DFT results

Q: What does r²SCAN give for ScCuSe₂ (space group #166) (remark: without LO-TO splitting)?
A: The highest zone-center phonon is 326 cm⁻¹.

Q: What does PET-MAD-S 1.6 (machine-learned potential) give for MoNi₂ (space group #71) (in the MoPt₂ lattice) (remark: without LO-TO splitting)?
A: The highest zone-center phonon is 165 cm⁻¹.

Q: What does GGA-PBEsol give for SnSiP2 (space group I-42d) (on the lattice of ZnSiP2) (remark: without LO-TO splitting)?
A: The highest zone-center phonon is 581 cm⁻¹.

Q: What does rigid-ion Morse (force field) give for Ba₂MgO₃ (space group #71) (remark: without LO-TO splitting)?
A: The highest zone-center phonon is 461 cm⁻¹.

Task: estimate the LDA result for ScRuRhGa (space group #216) (remark: without LO-TO splitting).
Answer: highest zone-center phonon 248 cm⁻¹

Q: What does r2SCAN+D4 give for CsLiSeO4 (space group F-43m) (remark: without LO-TO splitting)?
A: The highest zone-center phonon is 916 cm⁻¹.

Q: What does HSE06 give for MgHg₂Zn₂Se₅ (space group #119) (remark: without LO-TO splitting)?
A: The highest zone-center phonon is 314 cm⁻¹.

Q: What does r²SCAN give for CsLi₂AsBr₆ (space group #148) (remark: without LO-TO splitting)?
A: The highest zone-center phonon is 284 cm⁻¹.

Q: What does GGA-PBEsol give for PbHg5S2Te4 (space group P3m1) (remark: without LO-TO splitting)?
A: The highest zone-center phonon is 243 cm⁻¹.

Task: estimate the GGA-PBEsol result for Ta₃Tl (space group #123) (external pressure of 1.5 GPa) (remark: without LO-TO splitting).
Answer: highest zone-center phonon 185 cm⁻¹

Task: estimate the r²SCAN result for W₅Mo₄ (space group #139) (under biaxial strain of -2% in the (100) plane) (remark: without LO-TO splitting).
Answer: highest zone-center phonon 269 cm⁻¹

Task: estimate the r2SCAN+rVV10 result for Ta₃Se₂ (space group #139) (remark: without LO-TO splitting).
Answer: highest zone-center phonon 229 cm⁻¹